Calculated properties

Task: estimate the rev-vdW-DF2 result for the reaction PH2* → PH* + H* on Si-terminated MnP-type RhSi(011) (axes b < a < c).
Answer: breaking P-H bond distance at the TS 1.95 Å, imaginary frequency of the transition state (magnitude, rigid slab) 334 1/cm, net atomic Bader charges summed over the adsorbate in the transition state -0.22 e and ZPE correction to E$_{a}$,fwd -0.10 eV

Task: estimate the rev-vdW-DF2 result for the surface reaction PH(ads) → H(ads) + P(ads) on Rh(111) (remark: the saddle is mainly another motion than the bond's breaking).
Answer: breaking P-H bond distance at the TS 1.46 Å, imaginary frequency of the transition state (magnitude, rigid slab) 564 1/cm, net atomic Bader charges summed over the adsorbate in the transition state 0.11 e and ZPE correction to E$_{a}$,fwd -0.04 eV